ZnSi7P2 (space group P-4m2) by HSE -> calculated Eg^dir 0.87 eV, D_calc 2.73 g/cm3, energy relative to the most stable decomposition products 29 meV/atom
Pb4BaSe5 (space group I4/m) by HSE -> calculated band gap 1.61 eV
Hf3CN2F10 (space group C2/m) by r²SCANh -> magnetization M 0.00 μB per atom
Rb2Si2O5 (space group I41/a), temperature: 300 by Boltzmann equation in PET-MAD, on a structure that the potential relaxed and DFT didn't -> average lattice thermal conductivity at 300 K from the Boltzmann transport equation with a machine-learned potential 0.90 W/(m·K), BTE-calculated κ_latt in the direction of easiest heat flow at 300 K (ML interatomic potential) 0.98 W/(m·K), smallest principal value of the MLIP-based BTE lattice thermal conductivity tensor at 300 K 0.72 W/(m·K), lattice thermal conductivity anisotropy ratio κ_max/κ_min at 300 K (BTE, machine-learned potential) 1.36, isotopically pure mean κL at 300 K (MLIP, BTE) 0.92 W/(m·K), average phonon linewidth as a percentage of frequency at 300 K from a BTE calculation with a machine learning potential (MLP) 2.68 %
Ga2ZnLi4 (space group Cmcm) by r²SCAN -> percentage of the positive CTE contribution offset by negative-Grüneisen modes at 300 K (r2SCAN) 0.00 %, mean linear thermal expansion coefficient at 300 K within the full quasi-harmonic approximation (r2SCAN) 34.2 ppm/K, Young's modulus × (r2SCAN average linear CTE at 300 K)² 69.9 J/(m³ K²)
Na2Hf3O8(100) slab (space group P21/m) by r²SCAN -> surface energy γ 0.25 J m⁻²
titanite-type TaAlCaO5 by r²SCAN -> enthalpy of formation -3.32 eV atom⁻¹
MgZnGe2As4 (space group C2) by HSE -> calculated Eg^dir 1.31 eV
AlP (space group P42/mnm), compare: structure by LDA against the same structure relaxed again -> LDA energy above the lower-energy polymorph in the trial report 74 meV/atom
Cu3Al (space group I4/mmm), (001) surface by GGA-PBEsol -> surface energy γ 1.85 J m⁻²
PdCuO2 (space group I4122), temperature: 300 by Boltzmann equation in r²SCAN+U (remark: without scattering by spins) -> mean phonon thermal conductivity κph at 300 K calculated using r2SCAN with a Hubbard U correction 61.6 W/(m·K), smallest principal value of the lattice thermal conductivity tensor at 300 K from the Boltzmann transport equation with r²SCAN+U 59.44 W/(m·K), r2SCAN+U Boltzmann-transport phonon thermal conductivity anisotropy factor (highest/lowest direction) at T = 300 K 1.05
Mn2CuP2N5 (space group Cmc21) by r²SCAN+U -> shear modulus μ 74 GPa, elastic modulus (E) 195 GPa
BiLa6Ca3P2S6(2-1-16) slab (space group R-3) by r²SCAN -> surface energy γ 0.55 J m⁻²
NiCu4Al5 (space group C2/m) by r²SCAN -> magnetization M 0.00 μB per atom
TaY2C2(01-13) slab (space group P-3m1) by r²SCAN+D4 -> workfunction 3.30 eV
CaNiGe2 (space group Cmcm) by r²SCAN -> line resistivity at 8 nm linewidth and 300 K (square cross-section, r2SCAN) 28.0 μΩ cm
AgZn2InTe4 (space group I-42m), temperature: 900, bands: hse06, carriers: electrons, doping: 19 by AMSET without the carriers' screening of phonons (r²SCAN's bands fitted to HSE06's, with spin-orbit coupling) -> ratio of POP to total scattering rate for electrons in the pristine crystal at T = 900 K 91 %, 1/τ_POP (electrons, pure crystal, 900 K) 61.6 per ps, electrical conductivity at an electron concentration of 10¹⁹ cm⁻³ and 900 K (AMSET) 199 S/cm, thermoelectric power from AMSET for 10¹⁹ electrons/cm³ at 900 K -176 μV/K
antiperovskite SnCo3C by r²SCAN -> D_calc 9.13 g/cm3, energy relative to the most stable decomposition products 148 meV/atom, atomisation energy per atom 4.86 eV atom⁻¹, electronic DOS g(EF) 0.33 per eV per atom
ZnMg2O3 (space group Immm), temperature: 300, grain: 20 by r²SCAN -> maximum directional lattice thermal conductivity at 300 K from the Boltzmann transport equation with r2SCAN 19.81 W/(m·K), directionally averaged lattice thermal conductivity κl at 300 K for a monoisotopic composition (Peierls–Boltzmann equation, r2SCAN) 17.72 W/(m·K), four-phonon scattering fraction for heat-carrying modes at 300 K from the Boltzmann transport equation with r2SCAN 10.6 %, Λ50 at 300 K (phonon BTE, r2SCAN) 209.4 nm, a-axis lattice thermal conductivity at 300 K (r2SCAN, phonon BTE) 19.81 W/(m·K), b-axis lattice thermal conductivity at 300 K from the Boltzmann transport equation with r2SCAN 16.34 W/(m·K)
Ta5As4 (space group I4/m) by r²SCAN -> shear modulus μ 80 GPa, elastic modulus (E) 200 GPa
Ga2Be3Fe6Si5(112) slab (space group P4/mmm) by GGA-PBEsol -> surface energy γ 1.97 J m⁻²
RuHo6O12 (space group R-3) by r²SCAN -> average volume per atom 13.2 Å³ per atom
MnSiP5 (space group C2/m) by r²SCAN -> incompressibility 134 GPa
Bi3YPbSi3O13 (space group P63), temperature: 300 by HSE -> HSE06 BTE lattice thermal conductivity κL in the best-conducting direction at 300 K 1.03 W/(m·K), isotropic average of κl at 300 K in the absence of isotopic disorder (HSE06 Boltzmann transport calculation) 1.03 W/(m·K), Γ_4ph/Γ_total of heat-carrying modes (300 K, BTE, HSE06) 17.2 %, thermal-conductivity-weighted median phonon mean free path at 300 K from HSE06 BTE calculations 12.8 nm, a-axis lattice thermal conductivity at 300 K (BTE, HSE06) 1.03 W/(m·K), b-axis lattice thermal conductivity at 300 K (HSE06, phonon BTE) 1.03 W/(m·K)
Pt2TiO6 (space group P42/mnm), temperature: 300 by r²SCAN+U -> lattice thermal conductivity along the c axis at 300 K (BTE, r2SCAN+U) 36.20 W/(m·K)
kotulskite (PdTe) (space group P63/mmc) by r²SCAN -> logarithmic average phonon frequency ω_log 9.4 meV, London magnetic penetration depth of the defect-free crystal from r2SCAN 46 nm, clean-limit coherence length (r2SCAN) 112 nm, relative width of the superconducting gap distribution on the Fermi surface (r2SCAN functional) 37 %, twice the first moment of the Eliashberg function α²F(ω) in r2SCAN 97 meV²
Cu2SiC2O2F6(0001) slab (space group P-3) by r²SCAN+U+rVV10 -> ionisation energy 6.79 eV
B2 MnNi (space group Pm-3m) by r²SCAN -> shear modulus μ 70 GPa, elastic modulus (E) 181 GPa
Os3Ru(10-10) slab (space group P63/mmc) by r²SCAN -> surface energy γ 3.54 J m⁻²
CuBeF4 (space group C2/c), temperature: 300 by HSE (remark: without scattering by spins) -> HSE06 BTE lattice thermal conductivity κL in the best-conducting direction at 300 K 4.85 W/(m·K), isotropic average of κl at 300 K in the absence of isotopic disorder (HSE06 Boltzmann transport calculation) 3.15 W/(m·K), a-axis lattice thermal conductivity at 300 K (BTE, HSE06) 3.21 W/(m·K), b-axis lattice thermal conductivity at 300 K (HSE06, phonon BTE) 3.32 W/(m·K), HSE06 κph(300 K) along the crystallographic c axis from the Peierls–Boltzmann equation 2.37 W/(m·K)
BiInO3 (space group Pna21) by r²SCANh -> calculated band gap 4.19 eV
LaSr3Ge4O12 (space group Im-3m) by r²SCAN -> spectral width of the transparent region above the lowest plasmon frequency 3.51 eV, hyperbolic bandwidth 0.00 eV, C*ab 21, CIELAB L* 18, a* (+ red, − green) -4, CIELAB yellow-blue coordinate b* -20